At the r²SCAN-D4/SMD//B3LYP-D4 level, the aqueous-phase oxidation of Si(GeH3)(OH)2-GeH3 (a cluster representing SiGe) at the Si-Ge bond by the HO2⁻ ion (multistep oxidation in 1 M etchant with 2 extra explicit solvent waters) (remark: this method missed its lab check) shows a ΔG(separated reactants → reactant complex) at 25 °C of -15.9 kJ mol⁻¹, a relative Gibbs energy of the intermediate adduct (25 °C, separated reactants taken as zero) of -16.9 kJ mol⁻¹, a ΔG(TS2) vs. separated reactants (Ge–O forming, Si–Ge and O–O breaking, H transfer, 25 °C) of -20.7 kJ mol⁻¹ and a relative free energy of the product complex (PC) at 25 °C, with the sum of the isolated reactants set to zero of -469.6 kJ mol⁻¹. At the ωB97M-V/C-PCM//B3LYP-D4 level, the Si-Si bond-cleavage reaction of SiH2(NH2)-SiH3 with HF2⁻ in aqueous medium (Si-rich silicon nitride cluster model) (explicit solvation by 3 further H2O, 1 mol dm⁻³ etchant, by an associative mechanism) (remark: this method missed its lab check) shows a ΔG(separated reactants → reactant complex) at 25 °C of 44.0 kJ mol⁻¹, a ΔG_TS1 relative to the sum of the isolated reactants (Si–F bond making, T = 25 °C) of 54.1 kJ mol⁻¹, a ΔG(INT1, adduct) at 25 °C relative to separated reactants of -5.8 kJ mol⁻¹, a free energy of the second transition state (formation of the Si–F bond) relative to the isolated reactants at 25 °C of 12.5 kJ mol⁻¹, a Gibbs free energy change from the separated reactants to the second intermediate, an adduct, at 25 °C of -10.3 kJ mol⁻¹ and a relative Gibbs energy of transition state 3 (separated reactants = 0), Si–Si bond cleavage, 25 °C of 13.4 kJ mol⁻¹. According to r²SCAN-D4/SMD//B3LYP-D4, the reaction in which OH⁻ cleaves the Ge–N bond of GeF3-NHGe(OH)3, a model fragment of an oxidised germanium nitride surface, in an aqueous medium (explicit solvation by 3 further H2O, 1 mol dm⁻³ etchant, by an associative mechanism) (remark: this method missed its lab check) has a ΔG(separated reactants → reactant complex) at 25 °C of -16.5 kJ mol⁻¹, a ΔG(INT1, adduct) at 25 °C relative to separated reactants of -52.8 kJ mol⁻¹, a Gibbs free energy change from the separated reactants to the second intermediate, an adduct, at 25 °C of -111.9 kJ mol⁻¹, a Gibbs free energy of the third intermediate (adduct) relative to the separated reactants at 25 °C of -92.2 kJ mol⁻¹, a ΔG‡ of TS4 measured from the separated reactants at 25 °C (step with 2 H transfers) of -87.7 kJ mol⁻¹ and a ΔG(INT4) vs. separated reactants (adduct, 25 °C) of -137.6 kJ mol⁻¹. At the PBE0-D3(BJ)/SMD//B3LYP-D4 level, the aqueous cleavage of the Si-C bond of Si(OH)3-CH2SiH3 (a cluster model of SiC or SiCO) by HF with H3O⁺ (microsolvated with 3 more H2O, 1 mol/L etchant, pre-formed etchant complex, dissociative pathway) (remark: this method missed its lab check) shows a ΔG(separated reactants → reactant complex) at 25 °C of 14.2 kJ mol⁻¹. At the PBE0-D3(BJ)/SMD//B3LYP-D4 level, the aqueous cleavage of the Si-O bond of SiF-O at a corner of the cube Si8O12, whose other corners bear H (a cluster model of SiO2) by acid hydrolysis with H3O⁺ (3 further explicit waters, etchant at 1 mol/L, associative path) (remark: this method missed its lab check; probably too high, as the hydronium must stay beside the bond) shows a ΔG(separated reactants → reactant complex) at 25 °C of 38.2 kJ mol⁻¹, a ΔG_TS1 relative to the sum of the isolated reactants (Si–O bond making, T = 25 °C) of 106.2 kJ mol⁻¹, a relative Gibbs energy of the intermediate adduct (25 °C, separated reactants taken as zero) of 100.8 kJ mol⁻¹, a ΔG(TS2, Si–O cleavage + 2 H transfers) vs. separated reactants at 25 °C of 106.6 kJ mol⁻¹ and a relative free energy of the product complex (PC) at 25 °C, with the sum of the isolated reactants set to zero of 40.5 kJ mol⁻¹. According to ωB97M-V/SMD//B3LYP-D4, Sn–O bond cleavage in Sn(CH3)2(OH)-OSn(OH)2CH3 (tin-oxo photoresist cluster model) by HF in aqueous solution (microsolvated by 3 extra waters, 1 mol/L etchant, metal binds the entering ligand first) (remark: this method missed its lab check; includes the metal's uptake of water; the metal may hold too few waters; forms with a further bridge, which can be much lower, were left out) has a ΔG(separated reactants → reactant complex) at 25 °C of -18.7 kJ mol⁻¹, a G(TS1) − ΣG(isolated reactants) at 25 °C (Sn–F bond formation and 3 H transfers) of -0.1 kJ mol⁻¹, a Gibbs free energy of the first intermediate (bond intact, new non-water ligand on the metal) relative to the separated reactants at 25 °C of -36.0 kJ mol⁻¹, a TS2 free energy vs. free reactants (2 H transfers, 25 °C) of -7.4 kJ mol⁻¹, a ΔG(separated reactants → Int2) at 25 °C, with the bond still intact and a new ligand other than water on the metal of -38.1 kJ mol⁻¹ and a relative free energy of the product complex (PC) at 25 °C, with the sum of the isolated reactants set to zero of -24.9 kJ mol⁻¹. At the r²SCAN-D4/SMD//B3LYP-D4 level, Ge(OH)3-SiH3 + NH4⁺/F⁻ (aqueous Ge–Si cleavage, SiGe cluster model) (associative mechanism, 3 additional explicit waters, preformed etchant complex at 1 mol/L) (remark: this method missed its lab check) shows a ΔG(separated reactants → reactant complex) at 25 °C of 9.6 kJ mol⁻¹, a ΔG_TS1 relative to the sum of the isolated reactants (Ge–F bond making, T = 25 °C) of 24.5 kJ mol⁻¹, a relative Gibbs energy of the intermediate adduct (25 °C, separated reactants taken as zero) of 16.5 kJ mol⁻¹, a Gibbs free energy of TS2 (Ge–Si bond cleavage with H transfer) relative to the separated reactants at 25 °C of 146.2 kJ mol⁻¹ and a relative free energy of the product complex (PC) at 25 °C, with the sum of the isolated reactants set to zero of -4.7 kJ mol⁻¹. At the r²SCAN-D4/SMD//B3LYP-D4 level, the aqueous cleavage of the Hf-O bond of Hf(OH)3-OHf(OH)3 (a cluster model of HfO2) by OH⁻ (6 further explicit waters, etchant at 1 mol/L, hydrolysis) (remark: this method missed its lab check; includes the metal's uptake of water; the metal may hold too few waters; forms with a further bridge, which can be much lower, were left out) shows a ΔG(separated reactants → reactant complex) at 25 °C of -146.7 kJ mol⁻¹, a relative Gibbs free energy of the Hf–O cleavage TS at 25 °C (separated reactants = 0) of -100.3 kJ mol⁻¹ and a relative free energy of the product complex (PC) at 25 °C, with the sum of the isolated reactants set to zero of -129.3 kJ mol⁻¹. At the ωB97M-V/SMD//B3LYP-D4 level, the aqueous cleavage of the Si-Si bond of SiF-Si at a corner of a ten-atom cage cut from silicon and capped with H, as on a (111) face (a cluster model of silicon) by acid hydrolysis with H3O⁺ (explicit solvation by 3 further H2O, 1 mol dm⁻³ etchant, by an associative mechanism) (remark: this method missed its lab check; a structure keeps a stray imaginary mode; probably too high, as the hydronium must stay beside the bond) shows a ΔG(separated reactants → reactant complex) at 25 °C of 36.0 kJ mol⁻¹. According to ωB97M-V/C-PCM//B3LYP-D4, the wet-etch step in which aqueous NH2O⁻ breaks the Si-Ge bond of the SiGe cluster model SiH2(OH)-GeH3 (explicit solvation by 3 further H2O, 1 mol dm⁻³ etchant, by an associative mechanism) (remark: this method missed its lab check) has a ΔG(separated reactants → reactant complex) at 25 °C of -28.4 kJ mol⁻¹, a ΔG‡(TS1) vs. separated reactants (Si–O formation + H transfer, 25 °C) of 9.3 kJ mol⁻¹, a ΔG(INT1, adduct) at 25 °C relative to separated reactants of -17.6 kJ mol⁻¹, a G(TS2) − G(separated reactants) for the Si–Ge bond-breaking step at 25 °C of -24.7 kJ mol⁻¹, a G_rel of intermediate 2 after bond scission and attachment of a new group to the center (25 °C, reference: separated reactants) of -44.5 kJ mol⁻¹ and a Gibbs free energy of TS3 (H transfer) relative to the separated reactants at 25 °C of -28.0 kJ mol⁻¹. At the DLPNO-CCSD(T)/CBS//B3LYP-D4 plus ωB97M-V/SMD solvation level, the aqueous cleavage of the Si-N bond of Si(OH)3-NH2 (a cluster model of silicon nitride) by HF2⁻ (2 further explicit waters, etchant at 1 mol/L, associative path) (remark: this method missed its lab check) shows a ΔG(separated reactants → reactant complex) at 25 °C of 19.9 kJ mol⁻¹, a ΔG_TS1 relative to the sum of the isolated reactants (Si–F bond making, T = 25 °C) of 46.7 kJ mol⁻¹, a relative Gibbs energy of the intermediate adduct (25 °C, separated reactants taken as zero) of -25.7 kJ mol⁻¹, a G(TS2) − G(separated reactants) for the Si–N bond-breaking step at 25 °C of -11.3 kJ mol⁻¹ and a relative free energy of the product complex (PC) at 25 °C, with the sum of the isolated reactants set to zero of -36.3 kJ mol⁻¹. According to LC-ωPBE-D3(BJ)/SMD//B3LYP-D4, the aqueous-phase reaction of NH2O⁻ with the hydrogen-terminated Si10 cage that cleaves the SiHF-Si bond at an edge site representing the (100) surface (explicit solvation by 3 further H2O, 1 mol dm⁻³ etchant, by an associative mechanism) (remark: this method missed its lab check) has a ΔG(separated reactants → reactant complex) at 25 °C of 17.1 kJ mol⁻¹, a ΔG(INT1, adduct) at 25 °C relative to separated reactants of -39.2 kJ mol⁻¹, a relative Gibbs energy of TS2 (Si-O formation and H transfer, 25 °C, separated reactants = 0) of 18.7 kJ mol⁻¹, a Gibbs free energy change from the separated reactants to the second intermediate, an adduct, at 25 °C of 1.0 kJ mol⁻¹, a relative Gibbs energy of transition state 3 (separated reactants = 0), Si–Si bond cleavage, 25 °C of 4.8 kJ mol⁻¹ and a relative Gibbs energy of IM3 at 25 °C (bond broken, new group bound to the center, separated reactants = 0) of -14.7 kJ mol⁻¹. According to ωB97M-V/C-PCM//B3LYP-D4, aqueous scission of the Si-Si bond in SiH(OH)-Si by F⁻ together with NH4⁺ on the edge of a 10-atom silicon cage terminated with H, a cluster model of Si (100) (associative mechanism, 3 additional explicit waters, preformed etchant complex at 1 mol/L) (remark: this method missed its lab check) has a ΔG(separated reactants → reactant complex) at 25 °C of 17.7 kJ mol⁻¹, a ΔG_TS1 relative to the sum of the isolated reactants (Si–F bond making, T = 25 °C) of 43.6 kJ mol⁻¹, a ΔG(INT1, adduct) at 25 °C relative to separated reactants of 28.7 kJ mol⁻¹, a Gibbs energy change from the separated reactants to transition state 2 (Si–Si bond scission) at 25 °C of 42.6 kJ mol⁻¹, a G_rel of intermediate 2 after bond scission and attachment of a new group to the center (25 °C, reference: separated reactants) of 32.4 kJ mol⁻¹ and a Gibbs free energy of TS3 (H transfer) relative to the separated reactants at 25 °C of 41.7 kJ mol⁻¹. At the ωB97M-V/C-PCM//B3LYP-D4 level, the aqueous cleavage of the Ti-O bond of Ti(OH)3-OTi(OH)3 (a cluster model of TiO2) by F⁻ (1 further explicit water, etchant at 1 mol/L, a path on which the metal first binds the new group) (remark: this method missed its lab check; includes the metal's uptake of water; the metal may hold too few waters; with so few waters the separated reactants lie too high, so the etchant seems too reactive; forms with a further bridge, which can be much lower, were left out) shows a ΔG(separated reactants → reactant complex) at 25 °C of -34.5 kJ mol⁻¹, a ΔG_TS1 relative to the sum of the isolated reactants (Ti–F bond making, T = 25 °C) of -22.7 kJ mol⁻¹, a Gibbs energy with respect to the infinitely separated reactants of the intermediate with the bond intact and a new group other than water coordinated to the metal at 25 °C of -61.2 kJ mol⁻¹, a G(TS2) − G(separated reactants) for the Ti–O bond-breaking step at 25 °C of -22.4 kJ mol⁻¹ and a relative free energy of the product complex (PC) at 25 °C, with the sum of the isolated reactants set to zero of -28.1 kJ mol⁻¹. According to ωB97M-V/C-PCM//B3LYP-D4, the aqueous-phase reaction of HF2⁻ with SiH2(SiH3)-SiH3 (Si cluster model) that breaks the Si-Si bond (explicit solvation by 2 further H2O, 1 mol dm⁻³ etchant, by an associative mechanism) (remark: this method missed its lab check) has a ΔG(separated reactants → reactant complex) at 25 °C of 35.3 kJ mol⁻¹, a ΔG_TS1 relative to the sum of the isolated reactants (Si–F bond making, T = 25 °C) of 68.3 kJ mol⁻¹, a ΔG(INT1, adduct) at 25 °C relative to separated reactants of 61.3 kJ mol⁻¹, a G_rel of intermediate 2 after bond scission and attachment of a new group to the center (25 °C, reference: separated reactants) of 97.2 kJ mol⁻¹, a ΔG‡(TS3) relative to separated reactants (Si–O formation + 2 H transfers, 25 °C) of 94.9 kJ mol⁻¹ and a relative free energy of the product complex (PC) at 25 °C, with the sum of the isolated reactants set to zero of -66.4 kJ mol⁻¹. According to PBE0-D3(BJ)/SMD//B3LYP-D4, H2O2/HF oxidation of the Ge-H bond in the SiGe cluster model GeH2(SiH3)-H, in water (extra explicit H2O: 3, etchant: 1 M and preassociated, oxidation: single-step) (remark: this method missed its lab check) has a ΔG(separated reactants → reactant complex) at 25 °C of 24.1 kJ mol⁻¹, a ΔGTS relative to separated reactants, Ge-O formation, H-O formation, Ge-H scission, O-O scission and H transfer, 25 °C of 120.7 kJ mol⁻¹ and a relative free energy of the product complex (PC) at 25 °C, with the sum of the isolated reactants set to zero of -342.0 kJ mol⁻¹. According to ωB97M-V/SMD//B3LYP-D4, the aqueous cleavage of the Si-O bond of SiH2(GeH3)-OH (a cluster model of SiGe) by HF (3 further explicit waters, etchant at 1 mol/L, associative path) (remark: this method missed its lab check) has a ΔG(separated reactants → reactant complex) at 25 °C of 22.7 kJ mol⁻¹, a ΔG(INT1, adduct) at 25 °C relative to separated reactants of 58.0 kJ mol⁻¹, a Gibbs free energy change from the separated reactants to the second intermediate, an adduct, at 25 °C of 6.8 kJ mol⁻¹ and a relative free energy of the product complex (PC) at 25 °C, with the sum of the isolated reactants set to zero of 8.6 kJ mol⁻¹. According to ωB97M-V/SMD//B3LYP-D4, HCl-assisted aqueous H2O2 oxidation of Si-H in the SiH2(SiH3)-H model cluster of silicon (extra explicit H2O: 3, etchant: 1 M and preassociated, oxidation: single-step) (remark: this method missed its lab check) has a ΔG(separated reactants → reactant complex) at 25 °C of 29.5 kJ mol⁻¹ and a relative free energy of the product complex (PC) at 25 °C, with the sum of the isolated reactants set to zero of -402.1 kJ mol⁻¹. According to ωB97M-V/C-PCM//B3LYP-D4, Si-N bond breaking by 2 HF (aqueous, Si3N4 cluster model Si(OH)F2-NHSiH3) (associative mechanism, 3 additional explicit waters, preformed etchant complex at 1 mol/L) (remark: this method missed its lab check) has a ΔG(separated reactants → reactant complex) at 25 °C of 33.6 kJ mol⁻¹, a ΔG‡(TS1) vs. separated reactants (Si–F formation + H transfer, 25 °C) of 49.9 kJ mol⁻¹, a ΔG(INT1, adduct) at 25 °C relative to separated reactants of 23.0 kJ mol⁻¹, a ΔG‡(TS2, H transfer) measured from the separated reactants at 25 °C of 23.8 kJ mol⁻¹, a Gibbs free energy change from the separated reactants to the second intermediate, an adduct, at 25 °C of -9.7 kJ mol⁻¹ and a relative free energy of the product complex (PC) at 25 °C, with the sum of the isolated reactants set to zero of -66.1 kJ mol⁻¹. At the ωB97M-V/SMD//B3LYP-D4 level, hydrolytic cleavage of the aluminum–phosphorus bond of the AlP model compound Al(OH)2(H2O)-PH2 by H3O⁺ in aqueous acid (1 M etchant, +3 explicit H2O, hydrolytic cleavage) (remark: this method missed its lab check; includes the metal's uptake of water; the metal may hold too few waters) shows a ΔG(separated reactants → reactant complex) at 25 °C of -7.6 kJ mol⁻¹, a free energy of the first TS referenced to the isolated reactants, 2 H transferred, T = 25 °C of 33.3 kJ mol⁻¹, a G(intermediate) − G(separated reactants) at 25 °C (bond intact, no new metal-bound group other than water) of -60.7 kJ mol⁻¹ and a relative free energy of the product complex (PC) at 25 °C, with the sum of the isolated reactants set to zero of -83.9 kJ mol⁻¹. At the ωB97M-V/SMD//B3LYP-D4 level, the aqueous cleavage of the Si-Si bond of SiH(OSiH3)(SiH3)-SiH3 (a cluster model of silicon's native oxide) by water (helped by H3PO4) (explicit solvation by 3 further H2O, 1 mol dm⁻³ etchant, by an associative mechanism) (remark: this method missed its lab check) shows a ΔG(separated reactants → reactant complex) at 25 °C of 26.3 kJ mol⁻¹, a ΔG‡(TS1) vs. separated reactants (Si–O formation + H transfer, 25 °C) of 117.0 kJ mol⁻¹, a ΔG(INT1, adduct) at 25 °C relative to separated reactants of 102.7 kJ mol⁻¹, a Gibbs energy change from the separated reactants to transition state 2 (Si–Si bond scission) at 25 °C of 122.6 kJ mol⁻¹, a G_rel of intermediate 2 after bond scission and attachment of a new group to the center (25 °C, reference: separated reactants) of 91.0 kJ mol⁻¹ and a relative free energy of the product complex (PC) at 25 °C, with the sum of the isolated reactants set to zero of -77.3 kJ mol⁻¹. According to PBE0-D3(BJ)/SMD//B3LYP-D4, Si–O bond cleavage in Si(OH)3-OH by H3PO4 with H3O⁺ in aqueous solution (associative mechanism, 3 additional explicit waters, preformed etchant complex at 1 mol/L) (remark: this method missed its lab check) has a ΔG(separated reactants → reactant complex) at 25 °C of 15.5 kJ mol⁻¹, a ΔG_TS1 relative to the sum of the isolated reactants (Si–O bond making, T = 25 °C) of 52.4 kJ mol⁻¹, a G(TS2) − G(separated reactants) for the Si–O bond-breaking step at 25 °C of 55.8 kJ mol⁻¹ and a relative free energy of the product complex (PC) at 25 °C, with the sum of the isolated reactants set to zero of 15.8 kJ mol⁻¹. At the ωB97M-V/SMD//B3LYP-D4 level, the breaking of the germanium-germanium bond in Ge(GeH3)3-GeH3 (a molecular model of germanium) by the NH2O⁻ ion in water (extra explicit H2O: 3, etchant: 1 mol/L, pathway: direct, no adduct) (remark: this method missed its lab check) shows a ΔG(separated reactants → reactant complex) at 25 °C of 24.3 kJ mol⁻¹, a relative free energy of the post-cleavage intermediate carrying a new group on its center (25 °C, sum of isolated reactants set to zero) of 80.6 kJ mol⁻¹, a ΔG‡(TS2, H transfer) measured from the separated reactants at 25 °C of 130.6 kJ mol⁻¹ and a relative free energy of the product complex (PC) at 25 °C, with the sum of the isolated reactants set to zero of 53.0 kJ mol⁻¹. At the ωB97M-V/SMD//B3LYP-D4 level, the rupture of the Si–N linkage upon OH⁻ attack on Si(NH2)3–NH2 (a molecular model of silicon nitride) in aqueous media (explicit solvation by 6 further H2O, 1 mol dm⁻³ etchant, by an associative mechanism) (remark: this method missed its lab check) shows a ΔG(separated reactants → reactant complex) at 25 °C of 17.1 kJ mol⁻¹, a ΔG_TS1 relative to the sum of the isolated reactants (Si–O bond making, T = 25 °C) of 54.3 kJ mol⁻¹, a ΔG(INT1, adduct) at 25 °C relative to separated reactants of 26.4 kJ mol⁻¹, a Gibbs free energy change from the separated reactants to the second intermediate, an adduct, at 25 °C of 5.4 kJ mol⁻¹, a Gibbs free energy of the third intermediate (adduct) relative to the separated reactants at 25 °C of 9.1 kJ mol⁻¹ and a relative free energy of the product complex (PC) at 25 °C, with the sum of the isolated reactants set to zero of -48.2 kJ mol⁻¹. According to r²SCAN-D4/SMD//B3LYP-D4, cleavage of the B–N bond between B(NH2)2 and NHB(NH2)2 by HF and H3O⁺ (aq), cluster model of BN (associative mechanism, 3 additional explicit waters, preformed etchant complex at 1 mol/L) (remark: this method missed its lab check) has a ΔG(separated reactants → reactant complex) at 25 °C of -45.0 kJ mol⁻¹, a ΔG_TS1 relative to the sum of the isolated reactants (B–F bond making, T = 25 °C) of -20.1 kJ mol⁻¹, a ΔG(INT1, adduct) at 25 °C relative to separated reactants of -71.3 kJ mol⁻¹, a ΔG‡(TS2, H transfer) measured from the separated reactants at 25 °C of -73.0 kJ mol⁻¹, a Gibbs free energy change from the separated reactants to the second intermediate, an adduct, at 25 °C of -103.2 kJ mol⁻¹ and a Gibbs free energy of the third intermediate (adduct) relative to the separated reactants at 25 °C of -63.0 kJ mol⁻¹. According to LC-ωPBE-D3(BJ)/SMD//B3LYP-D4, HF-mediated Si–N bond cleavage in the SiF3-NHSiH3 cluster model of SiN_x in water (explicit solvation by 2 further H2O, 1 mol dm⁻³ etchant, by an associative mechanism) (remark: this method missed its lab check) has a ΔG(separated reactants → reactant complex) at 25 °C of 31.4 kJ mol⁻¹, a ΔG‡(TS1) vs. separated reactants (Si–F formation + H transfer, 25 °C) of 34.6 kJ mol⁻¹, a ΔG(INT1, adduct) at 25 °C relative to separated reactants of 15.2 kJ mol⁻¹, a Gibbs free energy change from the separated reactants to the second intermediate, an adduct, at 25 °C of -21.3 kJ mol⁻¹, a free-energy change at 25 °C on going from the isolated reactants to the third transition state (formation of the Si-O bond) of -10.4 kJ mol⁻¹ and a Gibbs free energy of the third intermediate (adduct) relative to the separated reactants at 25 °C of -50.0 kJ mol⁻¹. At the PBE0-D3(BJ)/SMD//B3LYP-D4 level, the Si–N bond-breaking reaction of Si(NH2)(OH)2-NHSiH3 (a cluster representing silicon nitride) with F⁻ and NH4⁺ in water (associative mechanism, 3 additional explicit waters, preformed etchant complex at 1 mol/L) (remark: this method missed its lab check) shows a ΔG(separated reactants → reactant complex) at 25 °C of 13.9 kJ mol⁻¹, a ΔG_TS1 relative to the sum of the isolated reactants (Si–F bond making, T = 25 °C) of 43.4 kJ mol⁻¹, a ΔG(INT1, adduct) at 25 °C relative to separated reactants of 28.3 kJ mol⁻¹, a ΔG‡(TS2, H transfer) measured from the separated reactants at 25 °C of 38.9 kJ mol⁻¹, a Gibbs free energy change from the separated reactants to the second intermediate, an adduct, at 25 °C of 20.2 kJ mol⁻¹ and a Gibbs free energy of TS3 (Si-N bond cleavage and H transfer) relative to the separated reactants at 25 °C of 27.9 kJ mol⁻¹. According to ωB97M-V/C-PCM//B3LYP-D4, the aqueous cleavage of the Si-Si bond of SiF3-SiH2PH2 (a cluster model of phosphorus-doped silicon) by HF (3 further explicit waters, etchant at 1 mol/L, associative path) (remark: this method missed its lab check) has a ΔG(separated reactants → reactant complex) at 25 °C of 33.6 kJ mol⁻¹, a Gibbs energy of the first transition state relative to the separated reactants (Si-F forms, Si-O forms and H transfer, 25 °C) of 59.0 kJ/mol, a relative Gibbs energy of the intermediate adduct (25 °C, separated reactants taken as zero) of 50.5 kJ mol⁻¹, a G(TS2) − G(separated reactants) for Si–Si cleavage with H transfer at 25 °C of 124.9 kJ mol⁻¹ and a relative free energy of the product complex (PC) at 25 °C, with the sum of the isolated reactants set to zero of -88.5 kJ mol⁻¹. According to r²SCAN-D4/SMD//B3LYP-D4, the aqueous-phase hydrolysis of the Si-N linkage by water in the Si(OH)3-N(CH3)SiH3 cluster representing SiCN (3 additional explicit water molecules, pure water, associative mechanism) (remark: this method missed its lab check) has a ΔG(separated reactants → reactant complex) at 25 °C of 6.1 kJ mol⁻¹, a relative Gibbs energy of the intermediate adduct (25 °C, separated reactants taken as zero) of 68.0 kJ mol⁻¹, a ΔG(TS2, Si–N cleavage + 3 H transfers) vs. separated reactants at 25 °C of 69.9 kJ mol⁻¹ and a relative free energy of the product complex (PC) at 25 °C, with the sum of the isolated reactants set to zero of -32.0 kJ mol⁻¹. At the ωB97M-V/SMD//B3LYP-D4 level, the aqueous cleavage of the Si-O bond of Si(OH)3-OH by water (helped by F⁻) (explicit solvation by 3 further H2O, 1 mol dm⁻³ etchant, by an associative mechanism) (remark: this method missed its lab check) shows a ΔG(separated reactants → reactant complex) at 25 °C of 6.7 kJ mol⁻¹, a G(TS1) − ΣG(isolated reactants) at 25 °C (Si–O bond formation and 2 H transfers) of 82.4 kJ mol⁻¹, a ΔG(INT1, adduct) at 25 °C relative to separated reactants of 59.2 kJ mol⁻¹, a TS2 free energy vs. free reactants (2 H transfers, 25 °C) of 74.6 kJ mol⁻¹, a Gibbs free energy change from the separated reactants to the second intermediate, an adduct, at 25 °C of 57.5 kJ mol⁻¹ and a G(TS3, Si-O breaking) − ΣG(isolated reactants) at 25 °C of 61.0 kJ mol⁻¹. At the r²SCAN-D4/SMD//B3LYP-D4 level, the aqueous Si(OH)3-Ge(GeH3)3 + F⁻ reaction (Si–Ge cleavage, SiGe cluster model) (explicit solvation by 3 further H2O, 1 mol dm⁻³ etchant, by an associative mechanism) (remark: this method missed its lab check) shows a ΔG(separated reactants → reactant complex) at 25 °C of 6.3 kJ mol⁻¹, a ΔG_TS1 relative to the sum of the isolated reactants (Si–F bond making, T = 25 °C) of 38.3 kJ mol⁻¹, a ΔG(INT1, adduct) at 25 °C relative to separated reactants of 16.4 kJ mol⁻¹, a G(TS2) − G(separated reactants) for the Si–Ge bond-breaking step at 25 °C of 15.6 kJ mol⁻¹, a G_rel of intermediate 2 after bond scission and attachment of a new group to the center (25 °C, reference: separated reactants) of -27.0 kJ mol⁻¹ and a Gibbs free energy of TS3 (H transfer) relative to the separated reactants at 25 °C of -7.9 kJ mol⁻¹. According to ωB97M-V/C-PCM//B3LYP-D4, H3PO4-mediated Si–N bond scission in the SiCN model cluster Si(OH)3-N(CH3)SiH3 in water (explicit solvation by 3 further H2O, 1 mol dm⁻³ etchant, by an associative mechanism) (remark: this method missed its lab check) has a ΔG(separated reactants → reactant complex) at 25 °C of 10.9 kJ mol⁻¹, a ΔG_TS1 relative to the sum of the isolated reactants (Si–O bond making, T = 25 °C) of 28.8 kJ mol⁻¹, a relative Gibbs energy of the intermediate adduct (25 °C, separated reactants taken as zero) of -6.4 kJ mol⁻¹ and a relative free energy of the product complex (PC) at 25 °C, with the sum of the isolated reactants set to zero of -51.5 kJ mol⁻¹.